DFT results

When Pb$_{3}$Cd$_{2}$S$_{5}$ (R$\bar{3}$m) is calculated with PET-OMAD-S (machine-learned potential), the elastic constant C44 is 31.82 GPa, the Poisson's ratio (Hill average) is 0.333, the longitudinal speed of sound in a polycrystal is 3.657 km/s, the transverse speed of sound in a polycrystal is 1.829 km/s and the elastic Debye temperature is 214.4 K.